According to r2SCAN+rVV10, NbSeS (space group P-6m2) has a Nb 4d partial density of states at the Fermi level per eV per Nb atom of 1.05, a Se 4p partial density of states at the Fermi level per eV per Se atom of 0.084 and a S 3p partial density of states at the Fermi level per eV per S atom of 0.18.
According to r2SCAN+rVV10, In2Sn2Bi (space group I4/mmm) has an In 5s partial density of states at the Fermi level per eV per In atom of 0.13, an In 5p partial density of states at the Fermi level per eV per In atom of 0.24, a Sn 5s partial density of states at the Fermi level per eV per Sn atom of 0.090, a Sn 5p partial density of states at the Fermi level per eV per Sn atom of 0.37, a Bi 6s partial density of states at the Fermi level per eV per Bi atom of 0.046 and a Bi 6p partial density of states at the Fermi level per eV per Bi atom of 0.49.
According to r²SCAN, La4CeTh3N8 (space group R-3m) has a La 5d partial density of states at the Fermi level per eV per La atom of 0.58, a La 4f partial density of states at the Fermi level per eV per La atom of 0.072, a Ce 5d partial density of states at the Fermi level per eV per Ce atom of 0.35, a Ce 4f partial density of states at the Fermi level per eV per Ce atom of 1.69, a Th 6d partial density of states at the Fermi level per eV per Th atom of 0.28 and a Th 5f partial density of states at the Fermi level per eV per Th atom of 0.16.
According to r²SCAN, ScHf3 (space group Imm2) has a Sc 3d partial density of states at the Fermi level per eV per Sc atom of 0.50 and a Hf 5d partial density of states at the Fermi level per eV per Hf atom of 0.57.
At the r²SCAN level, Y3Sc2Sn3 (space group P63/mcm) shows an Y 4d partial density of states at the Fermi level per eV per Y atom of 0.56, a Sc 3d partial density of states at the Fermi level per eV per Sc atom of 0.91, a Sn 5s partial density of states at the Fermi level per eV per Sn atom of 0.006 and a Sn 5p partial density of states at the Fermi level per eV per Sn atom of 0.062.
According to r2SCAN+rVV10, MnPt3Te8 (space group R-3m) has a Mn 3d partial density of states at the Fermi level per eV per Mn atom of 0.25, a Pt 5d partial density of states at the Fermi level per eV per Pt atom of 0.13, a Te 5s partial density of states at the Fermi level per eV per Te atom of 0.007 and a Te 5p partial density of states at the Fermi level per eV per Te atom of 0.29.
At the r²SCAN level, Pd4Pt5Zn2 (space group C2/m) shows a Pd 4d partial density of states at the Fermi level per eV per Pd atom of 1.07, a Pt 5d partial density of states at the Fermi level per eV per Pt atom of 1.38 and a Zn 3d partial density of states at the Fermi level per eV per Zn atom of 0.009.
At the r²SCAN level, Ba4Nb14O23 (space group Cmmm) shows a Ba 5d partial density of states at the Fermi level per eV per Ba atom of 0.031, a Nb 4d partial density of states at the Fermi level per eV per Nb atom of 0.60 and an O 2p partial density of states at the Fermi level per eV per O atom of 0.047.
At the r²SCAN level, Sc4AuAl12 (space group Im-3m) shows a Sc 3d partial density of states at the Fermi level per eV per Sc atom of 0.65, an Au 5d partial density of states at the Fermi level per eV per Au atom of 0.072 and an Al 3p partial density of states at the Fermi level per eV per Al atom of 0.17.
According to r²SCAN, Sr3Au4Si2 (space group C2/m) has a Sr 4d partial density of states at the Fermi level per eV per Sr atom of 0.31, an Au 5d partial density of states at the Fermi level per eV per Au atom of 0.12 and a Si 3p partial density of states at the Fermi level per eV per Si atom of 0.90.
According to r²SCAN, Ti5WZn4 (space group P4/mmm) has a Ti 3d partial density of states at the Fermi level per eV per Ti atom of 0.74, a W 5d partial density of states at the Fermi level per eV per W atom of 0.54 and a Zn 3d partial density of states at the Fermi level per eV per Zn atom of 0.010.
At the r²SCAN level, Hf2MnSi2 (space group C2/m) shows a Hf 5d partial density of states at the Fermi level per eV per Hf atom of 0.63, a Mn 3d partial density of states at the Fermi level per eV per Mn atom of 1.00 and a Si 3p partial density of states at the Fermi level per eV per Si atom of 0.11.
At the r2SCAN+U level, Nb9MoO25 (space group C2) shows a Nb 4d partial density of states at the Fermi level per eV per Nb atom of 0.56, a Mo 4d partial density of states at the Fermi level per eV per Mo atom of 0.070 and an O 2p partial density of states at the Fermi level per eV per O atom of 0.010.
At the r²SCAN level, SrPd5In7 (space group Imm2) shows a Sr 4d partial density of states at the Fermi level per eV per Sr atom of 0.43, a Pd 4d partial density of states at the Fermi level per eV per Pd atom of 0.31, an In 5s partial density of states at the Fermi level per eV per In atom of 0.066 and an In 5p partial density of states at the Fermi level per eV per In atom of 0.42.
According to r²SCAN, Ti2NbRu (space group P4/mmm) has a Ti 3d partial density of states at the Fermi level per eV per Ti atom of 0.85, a Nb 4d partial density of states at the Fermi level per eV per Nb atom of 0.83 and a Ru 4d partial density of states at the Fermi level per eV per Ru atom of 0.21.
According to r²SCAN, Nb2NiIr (space group P4/mmm) has a Nb 4d partial density of states at the Fermi level per eV per Nb atom of 0.92, a Ni 3d partial density of states at the Fermi level per eV per Ni atom of 0.50 and an Ir 5d partial density of states at the Fermi level per eV per Ir atom of 0.38.